formula & symmetry & functional & result \\
\hline
hexagonal Tb-Cu-In compound TbCuIn & P-62m & r2SCAN & unscreened plasma energy of free electrons 3.63 eV; least unscreened plasma energy over polarisations 2.44 eV; lowest plasmon 13.29 eV; sunlight absorbed by an opaque piece 43 %; daylight through a 10 nm film 25 %; width of hyperbolic range 0.00 eV \\
hexagonal Zr-Mo compound ZrMo2 & P63/mmc & r2SCAN & unscreened plasma energy of free electrons 4.30 eV; least unscreened plasma energy over polarisations 4.23 eV; lowest plasmon 10.16 eV; plasmonic quality −ε1/ε2 at 633 nm 0.15; sunlight absorbed by an opaque piece 36 %; daylight through a 10 nm film 15 % \\
cubic Ca-Ni-Sn compound CaNi4Sn12 & Im-3 & r2SCAN & unscreened plasma energy of free electrons 3.47 eV; lowest plasmon 14.16 eV; plasmonic quality −ε1/ε2 at 633 nm 0.31; sunlight absorbed by an opaque piece 31 %; daylight through a 10 nm film 14 %; mean interband ε2 from 800 to 2500 nm 61 \\
orthorhombic W-Ni-Ru compound WNi4Ru & Cmmm & r2SCAN & unscreened plasma energy of free electrons 4.47 eV; least unscreened plasma energy over polarisations 4.13 eV; lowest plasmon 12.94 eV; plasmonic quality −ε1/ε2 at 633 nm 0.30; sunlight absorbed by an opaque piece 31 %; daylight through a 10 nm film 13 % \\
hexagonal Y-Ni-Al compound Y6NiAl2 & P-62m & r2SCAN & unscreened plasma energy of free electrons 2.60 eV; least unscreened plasma energy over polarisations 1.50 eV; lowest plasmon 12.97 eV; sunlight absorbed by an opaque piece 48 %; daylight through a 10 nm film 30 %; width of hyperbolic range 0.00 eV \\
orthorhombic barium aluminum silicide (Ba3Al3Si2) & Cmcm & r2SCAN & unscreened plasma energy of free electrons 2.03 eV; least unscreened plasma energy over polarisations 1.19 eV; lowest plasmon 10.85 eV; sunlight absorbed by an opaque piece 55 %; daylight through a 10 nm film 33 %; width of hyperbolic range 0.22 eV \\
tetragonal strontium platinum silicide (SrPtSi3) & I4mm & r2SCAN & unscreened plasma energy of free electrons 4.78 eV; least unscreened plasma energy over polarisations 4.09 eV; lowest plasmon 16.12 eV; plasmonic quality −ε1/ε2 at 633 nm 0.23; sunlight absorbed by an opaque piece 42 %; daylight through a 10 nm film 37 % \\
orthorhombic strontium iridium silicide (Sr3Ir4Si4) & Immm & r2SCAN & unscreened plasma energy of free electrons 3.27 eV; least unscreened plasma energy over polarisations 2.02 eV; lowest plasmon 15.66 eV; plasmonic quality −ε1/ε2 at 633 nm 0.08; sunlight absorbed by an opaque piece 45 %; daylight through a 10 nm film 30 % \\
tetragonal Ni-Pt-Au compound Ni5Pt4Au & P4/mmm & r2SCAN & unscreened plasma energy of free electrons 6.16 eV; least unscreened plasma energy over polarisations 5.35 eV; plasmonic quality −ε1/ε2 at 633 nm 0.76; sunlight absorbed by an opaque piece 27 %; daylight through a 10 nm film 21 %; width of hyperbolic range 0.00 eV \\
orthorhombic Sr-In-Ga compound SrInGa & Imm2 & r2SCAN & unscreened plasma energy of free electrons 2.60 eV; least unscreened plasma energy over polarisations 2.27 eV; lowest plasmon 11.57 eV; sunlight absorbed by an opaque piece 42 %; daylight through a 10 nm film 13 %; width of hyperbolic range 0.00 eV \\
monoclinic In-Ga-Bi compound In6Ga2Bi & C2/m & r2SCAN & unscreened plasma energy of free electrons 6.34 eV; least unscreened plasma energy over polarisations 5.75 eV; lowest plasmon 11.41 eV; plasmonic quality −ε1/ε2 at 633 nm 1.3; sunlight absorbed by an opaque piece 16 %; daylight through a 10 nm film 11 % \\
hexagonal Sc-Ag-Al-Sn compound Sc3AgAl3Sn2 & P-62m & r2SCAN & unscreened plasma energy of free electrons 3.38 eV; least unscreened plasma energy over polarisations 2.72 eV; lowest plasmon 14.41 eV; sunlight absorbed by an opaque piece 45 %; daylight through a 10 nm film 23 %; width of hyperbolic range 0.00 eV \\